Formula & Symmetry & System & Theory & Result & expt. \\
\hline
Cd2Hg2Eu & P4_2/mnm & - & PBE+U & unit-cell edge length a 10.26 Å; c-axis lattice parameter 5.192 Å & - \\
Na3V6N11 & P4bm & at 2.5 GPa & GGA-PBEsol & unit-cell edge length a 10.34 Å; c-axis lattice parameter 4.930 Å; theoretical density 3.329 g/cc; average nearest-neighbour interatomic distance 1.897 Å; shortest Na–neighbor distance in the first coordination shell 2.614 Å; distance from Na to its farthest first-shell neighbor 3.236 Å & - \\
Cr2FeSe4 & C2/m & (010) plane strained biaxially by +3% & DFT-LDA & unit-cell edge length a 12.47 Å; cell length b 3.151 Å; c-axis lattice parameter 6.086 Å; theoretical density 7.329 g/cc; average nearest-neighbour interatomic distance 2.360 Å; shortest Se–neighbor distance in the first coordination shell 2.338 Å & unstrained Cr2FeSe4 (monoclinic, NiAs-related, C2/m): density 5.71 g/cm³ (X-ray) \\
rhombohedral iron(III) fluoride & R-3c & - & GGA-PBEsol & unit-cell edge length a 5.174 Å; c-axis lattice parameter 13.42 Å; theoretical density 3.613 g/cc; average nearest-neighbour interatomic distance 1.934 Å & a = 5.21, c = 13.32 Å (VF3 type), density 3.5 g/cm³ \\